With r2SCAN+rVV10, we obtain for polar Pca2₁ ZrO$_2$ with cation-site fractions of 3.12% Si and 3.12% Sn (stress-free, one quasi-random Zr30SiSnO64 cell, single domain, axis 1 the long one and 3 along the polarization as counted from fluorite) a clamped-ion piezoelectric constant e33 of 0.60 C/m2, an internal-strain contribution to the piezoelectric constant e33 of -2.75 C/m2 and a clamped-ion elastic constant C33 of 433 GPa.

Calculations on gaseous Al(O2CH) (name: (formato)aluminium) with G0W0@ωB97X-D3(BJ)//ωB97X-D3(BJ) (remark: not checked against measurements) yield a vertical ionization energy from occupied level 8 (counted from the HOMO, degenerate levels as one) of 31.2 eV and a vertical ionization energy from occupied level 9 (counted from the HOMO, degenerate levels as one) of 34.4 eV.

Calculations on a C atom (bonded to H, 2 C and Co; one of 5 alike) of intact adsorbed CoCp(CO)2 on clean GaAs(110) (coverage 0.74 per nm²) with PBEsol ΔSCF on r2SCAN+rVV10 geometries (remark: its lab check passed, but had no case like this; less sure, as electrons probably drifted into a level that the hole pulls down) yield a C 1s core ionization energy (relative to the vacuum level of the surface with no adsorbate, calibrated using one experimental peak) of 290.64 eV.

Calculations on a surface Cu atom (bonded to 9 Cu, and to C and Co of the adsorbate; 0.1 Å above the adsorbate-free surface's top heavy atom) beside the adsorbed product of the step CoCp(CO)2 → Co(C5H5)(CO)* + CO* on bare Cu(111) (coverage 1.14 per nm²) with PBEsol ΔSCF on r2SCAN+rVV10 geometries (remark: its lab check passed, but had no case like this; not fully relaxed in its magnetic state; the product may have lower forms) yield an E$_B$(Cu 2p3/2) (E$_F$ = 0, calibrated to one experimental line) of 932.97 eV and a copper 2p3/2 core-electron binding energy shift (ΔCEBE) from the same level in the substrate of 0.16 eV.

Calculations on the recoil ejection of C from the surface of (0001)-oriented 4H-SiC surface bearing one H per top Si atom (kick 50° from the outward normal at a random open azimuth to the C atom, which has 4 C-Si bonds to the surface and lies 2.10 Å below the highest atom, 0.98 nm² cell at 0 K, one trajectory after a recoil of 21.06 eV) with r2SCAN molecular dynamics yield an outward normal displacement of C at t = 47.19 fs of 3.55 angstrom, an outward normal displacement of C at t = 56.82 fs of 4.04 angstrom, an outward normal displacement of C at t = 68.33 fs of 4.54 angstrom and an outward normal displacement of C at t = 80.17 fs of 5.01 angstrom.

Calculations on the Y$_{Al}$–La$_{Al}$ complex in alpha-Al$_2$O$_3$ (R-3c) (charge +2, spin 1, about C1 symmetry, nucleus: O with 3 Al at 1.87 to 2.01 Å and 1 O at 2.11 Å, with the most spin) with HSE06 yield a ¹⁷O hyperfine coupling (A$_{xx}$ + A$_{yy}$ + A$_{zz}$)/3 of -28.9 MHz, an electron–nuclear dipolar coupling constant T for ¹⁷O (A∥ = A$_{iso}$ + 2T) of -47.8 MHz, a ¹⁷O quadrupole coupling constant of -9.66 MHz, an EFG asymmetry parameter η of 0.35, a Voronoi atomic spin population ρ of 0.584 electrons and a site-projected net spin of s character (PAW sphere) of 0.011 electrons.

With B2GP-PLYP-D3(BJ)//ωB97X-D3(BJ), we obtain for the gas-phase dissociative ionization e⁻ + As(NHMe)3 → As(NHMe)2⁺ + NHMe + 2 e⁻ (remark: not checked against measurements) a 0 K thermochemical threshold energy of 8.55 eV.

Calculations on the Al$_{Sn}$–Al$_{Sn}$ complex in rutile SnO$_2$ (P4$_2$/mnm) (charge -1, spin 1/2, about Cs symmetry, nucleus: O with 2 Al at 2.11 to 2.16 Å and 1 Sn at 2.21 Å, with the most spin) with PBEsol on HSE06 geometries yield a ¹⁷O hyperfine coupling (A$_{xx}$ + A$_{yy}$ + A$_{zz}$)/3 of -23.0 MHz, an electron–nuclear dipolar coupling constant T for ¹⁷O (A∥ = A$_{iso}$ + 2T) of -85.0 MHz, a ¹⁷O quadrupole coupling constant of -6.42 MHz and a Voronoi atomic spin population ρ of 0.591 electrons.

With HISS, we obtain for an H interstitial defect near the HfO$_2$–GaN(0001) interface (4.6 Å into the amorphous HfO2 from interface 2, the N face, (000-1), of GaN against HfO2, bonded to 1 O at charge +1, bonded to 3 Hf at charge -1) (remark: one site in one model; a metastable level in HSE06; the H stays a proton, with its electrons on the stack's own atoms; the same calculation in HSE06 missed its lab check) an E(0/-1) − E$_V$, with E$_V$ of GaN of 1.87 eV.

Calculations on the etch step (*O)3SiF + CF4(g) → (*O)2SiF2 + *OCF3 (CF4 breaking the Si-O back bond) on a-SiO$_2$ with a surface fluorine concentration of 4.1 at./nm² (at the Si that starts bonded to F at 1.56, O at 1.61, O at 1.62 and O at 1.64 Å, whose 1.64 Å bond breaks, 1.45 nm² cell) with r2SCAN+rVV10 (remark: one patch of a glass that a learned potential made; one site of one small amorphous model; the surface is metastable, as it has a lower form) yield a vibrational zero-point correction to ΔE‡ with respect to the pre-reaction adsorption complex of -0.02 eV, a zero-point energy correction to the TS energy with respect to the isolated reactants of -0.01 eV, a zero-point energy term in the adsorption energy of the pre-reaction complex of 0.02 eV and a zero-point term in the energy of reaction, referenced to the separated reactants of 0.01 eV.

Calculations on a vacant As site close to the coherent, pseudomorphic In$_{0.5}$Ga$_{0.5}$P/GaAs(001) interface (2.1 Å into the GaAs from interface 1, at a site bonded to 4 Ga) with HISS (remark: one site in one model; a metastable level in HSE06; includes a wider rearrangement of the stack; the same calculation in HSE06 missed its lab check) yield an E(-1/-2) − E$_V$, with E$_V$ of GaAs of 1.44 eV.

Calculations on a Ta$_{i}$ center in YAG (Al$_5$Y$_3$O$_{12}$) with r²SCAN (remark: this charge state isn't settled) yield a distance between Ta and its nearest neighbor O in the 0 charge state of 1.93 angstrom.

Calculations on the reactant complex of the gas-phase ligand exchange Ni(Me-amd)2 + BH3 → NiH(Me-amd) + BH2N(C(CH3)(NCH3))(CH3) (singlet; Me-amd: N,N'-dimethylacetamidinate) with r2SCAN-D4//ωB97X-D3(BJ) (remark: not checked against measurements; spin-contaminated) yield a H(298 K) − ΣH(free reactants, 298 K) of -141.7 kJ mol⁻¹.

With PBEsol on r2SCAN geometries, we obtain for Cr migration by the vacancy mechanism in Ti3SiC2 (P63/mmc) (on Si's site, paired with a vacancy of Si) (remark: the same calculation in r2SCAN missed its lab check; diffusion in real samples may be far faster) an activation energy of diffusion with equilibrium vacancies, referenced to bulk Si of 3.31 eV.

Calculations on the reaction Al(CH3)F* → AlF* + CH3* on Al-terminated Ni2Al3(10-11) with optB88-vdW//rev-vdW-DF2 (remark: this method puts whole depositions too far uphill) yield a ΔE of reaction with adsorbates at infinite separation of -0.29 eV.

With rev-vdW-DF2 on r2SCAN+rVV10 geometries, we obtain for the reaction Si-CH3 + H2S → Si-SH + CH4 of one molecule with one Si-CH3 bond in Si$_{30}$C$_{10}$O$_{55}$H$_{30}$ model of organosilicate glass (SiCOH) with a methyl-to-silicon ratio of 1:3 (at one 1.84 Å bond picked for a low product, with the attacked Si bonded to 3 O and 1 C, and the leaving C to 3 H and 1 Si at angles of 110°, 111° and 112° to the bond) (remark: the same calculation in r2SCAN+rVV10 missed its lab check on reaction energies; the glass is a bond-switching model) a final-state energy relative to the free reactant molecule and pristine glass (by-product in the gas phase, negative if exoergic) of -0.64 eV.

With LAK with a full core hole on r2SCAN geometries, we obtain for an O atom (of a hydroxyl; neighbours Ga at 1.91 Å (which has 4 O), Zn at 2.02 Å (4 O), In at 2.53 Å (5 O); H at 0.975 Å; 0.98 Å from the defect) at interstitial H (charge +1; as a hydroxyl; nearest metals Ga at 2.4 Å, Zn at 2.5 Å, Ga at 2.9 Å, In at 3.0 Å and In at 3.0 Å) in amorphous mixed oxide of indium, gallium and zinc in the atomic proportions 1:3:2 (remark: such values missed their lab check; a learned potential made the glass) an O K-edge XANES onset shift (same atom, with defect minus without) of 2.47 eV and a shift of the intensity-weighted mean energy of the O K-edge absorption vs. the same atom with the defect absent of 0.81 eV.

Calculations on a Ti$_{i}$ center in diamond-cubic Ge (Fd-3m) (at the measured lattice, charge +1, spin 3/2, about Td symmetry, nucleus: Ge with 4 Ge at 2.45 Å, 8.49 Å from the atom with the most spin, mean of 12 alike) with DD-PBE0 on HSE06 geometries (remark: the isotropic part lacks core polarization) yield an a$_{iso}$(⁷³Ge) of -0.56 MHz and a ⁷³Ge dipolar hyperfine constant T (A∥ = a$_{iso}$ + 2T) of 0.00 MHz.

With r2SCAN+rVV10, we obtain for vacancy-compensated Tb-doped Pca2₁ HfO$_2$, Tb on 18.8% of cation sites and vacancies on 4.69% of O sites (stress-free, one quasi-random Hf26Tb6O61 cell) (remark: the polar phase is strongly distorted) a crystal density of 9.978 g/cc and an effective frequency of the polar phonons of 270 cm-1.

With LAK on r2SCAN geometries, we obtain for an O atom (bonded to 2 In and 1 Ga; 3.01 Å from the defect) at an O vacancy (charge 0; the missing O was bonded to 3 In and 1 Ga; nearest metals Ga at 1.6 Å, In at 2.0 Å, In at 2.6 Å, In at 2.6 Å and In at 3.6 Å) in amorphous In-Ga-Zn oxide (In:Ga:Zn = 3:2:1) (remark: such values missed their lab check; a learned potential made the glass) an electric quadrupole coupling constant C_Q of the O-17 nucleus of 5.50 MHz.

Calculations on the encounter complex of Ti(CH$_3$)Cl$_3$ and (CH$_3$)$_3$CNH$_2$ in the gas-phase protolysis yielding Ti((CH$_3$)$_3$CNH)Cl$_3$ and CH$_4$ (singlet) with ωB97X-D3(BJ) yield a d(Ti–C) for the bond broken by the reaction of 2.06 angstrom, a Ti-C Mayer bond order (bond broken by the reaction) of 1.15, a d(H–N) for the bond broken by the reaction of 1.02 angstrom, a H-N Mayer bond order (bond broken by the reaction) of 0.96, a separation of the titanium and nitrogen atoms between which the reaction forms a bond of 2.31 angstrom and a Mayer bond order of the new Ti–N bond made by the reaction of 0.40.

Calculations on amorphous Ru36Al54N10 (melt-quenched, atoms at rest) with PBEsol + Kubo-Greenwood (remark: the same calculation in r2SCAN missed its lab check on glasses; the true value may be far higher, owing to localization; a learned potential made the glass) yield a ρ$_0$ of 319 μΩ cm.

With r²SCAN, we obtain for AlTi$_2$N (P6$_3$/mmc) (MAX-phase structure, in shear on (0001) along [1-100], other stresses relaxed) a deformation energy (1.4% strain in shear) of 1.1 meV/atom, a deformation energy (3.5% strain in shear) of 6.9 meV/atom, a deformation energy (7% strain in shear) of 26.8 meV/atom, a deformation energy (10.5% strain in shear) of 57.4 meV/atom, a deformation energy (12.2% strain in shear) of 75.2 meV/atom and a deformation energy (12.7% strain in shear) of 80.1 meV/atom.

With harmonic transition-state theory on r2SCAN+rVV10//rev-vdW-DF2, we obtain for the reaction Al(N(CH3)2)3* → Al(N(CH3)2)2* + N(CH3)2* on Al-terminated θ-CuAl2(001) precovered with 2.2 Me-amd per nm² (1.83 nm² cell, Me-amd: N,N'-dimethylacetamidinate) (remark: the same calculation in rev-vdW-DF2 missed its lab check on clean surfaces' barriers; the layer rearranges into a higher form than its reference, and a lower one may exist; the layer has a lower arrangement that the search missed; may be too fast, as any rise to the separated fragments isn't counted) a log10 of the forward rate constant in s⁻¹ at 200 °C of -1.1, a log10 of the forward rate constant in s⁻¹ at 300 °C of 1.4 and a log10 of the forward rate constant in s⁻¹ at 400 °C of 3.2.